Computed values

hybrid DFT (HSE06) run on Al0.25Ga0.75N/SiO2 heterostructure formed on the polar surfaces of Al0.25Ga0.75N, N atom (bonded to 1 Al at 1.79 Å and 2 Ga at 1.84 to 1.85 Å; 0.0 Å from the defect's centre; 1.0 Å into the Al0.25Ga0.75N from the interface at the N face (000-1) of Al0.25Ga0.75N) at an N dangling bond (backed by two Ga and one Al) (charge -1; 1.0 Å into the Al0.25Ga0.75N from the interface at the N face (000-1) of Al0.25Ga0.75N) in a stack (remark: one small model of the interface) finished: intrinsic-atomic-orbital (IAO) charge of N (ground state) = -0.99 e
hybrid DFT (HSE06) run on Si3N4-on-silicon system with (111) substrate orientation, N atom (bonded to 1 H at 1.01 Å and 2 Si at 1.67 to 1.72 Å; 5.7 Å from the defect's centre; 1.5 Å into the amorphous Si3N4 from the interface) at an N vacancy (charge 0; spin moment 1 μB; 1.2 Å into the amorphous Si3N4 from the interface) in a stack (remark: one small model of the interface) finished: intrinsic-atomic-orbital (IAO) charge of N (ground state) = -1.04 e
hybrid DFT (HSE06) run on Al0.25Ga0.75N/Si3N4 heterostructure formed on the polar surfaces of Al0.25Ga0.75N, N atom (bonded to 3 Si at 1.65 to 2.01 Å; 1.6 Å from the defect's centre; 3.7 Å into the amorphous Si3N4 from the interface at the N face (000-1) of Al0.25Ga0.75N) at an N vacancy (charge +1; 2.3 Å into the amorphous Si3N4 from the interface at the N face (000-1) of Al0.25Ga0.75N) in a stack (remark: one small model of the interface; includes a wider rearrangement of the stack; a bond of the stack has broken; a lower structure may be missing) finished: intrinsic-atomic-orbital (IAO) charge of N (ground state) = -1.13 e
hybrid DFT (HSE06) run on SiO2 on Si3N4, N atom (bonded to 1 B at 1.50 Å and 2 Si at 1.75 to 1.78 Å; bonded to the added B; 5.2 Å into the amorphous Si3N4 from the interface) at a Si dangling bond (backed by three N) with B in place of the Si (charge 0; 6.6 Å into the amorphous Si3N4 from the interface) in a stack (remark: one small model of the interface) finished: intrinsic-atomic-orbital (IAO) charge of N (ground state) = -0.93 e
hybrid DFT (HSE06) run on GaN/SiO2 heterostructure formed on the polar surfaces of GaN, N atom (bonded to 1 Si at 1.70 Å and 3 Ga at 2.03 to 2.08 Å; bonded to the added Si; 1.3 Å into the GaN from the interface at the Ga face (0001) of GaN) at a Ga dangling bond (backed by three N) with Si in place of the Ga (charge +2; 1.3 Å into the GaN from the interface at the Ga face (0001) of GaN) in a stack (remark: one small model of the interface) finished: intrinsic-atomic-orbital (IAO) charge of N (ground state) = -0.92 e
hybrid DFT (HSE06) run on nitrided SiO2 on (001) silicon, N atom (bonded to 1 F at 1.40 Å and 2 Si at 1.73 Å; bonded to the added F; 1.9 Å into the amorphous SiO2 from the interface) at an N dangling bond (backed by two Si) with added F (charge 0; 2.1 Å into the amorphous SiO2 from the interface) in a stack (remark: one small model of the interface) finished: intrinsic-atomic-orbital (IAO) charge of N (ground state) = -0.61 e
hybrid DFT (HSE06) run on a-Al2O3-coated a-InGaZnO4, added N atom (bonded to 2 O at 1.21 to 1.28 Å with an angle of 113°; 1.9 Å into the amorphous InGaZnO4 from the interface) at an O vacancy with added N (charge +5; 1.9 Å into the amorphous InGaZnO4 from the interface) in a stack (remark: one small model of the interface; includes a wider rearrangement of the stack; an unsure alignment; atoms move off their sites; the passivant doesn't stay bonded at the defect) finished: intrinsic-atomic-orbital (IAO) charge of N (ground state) = 0.33 e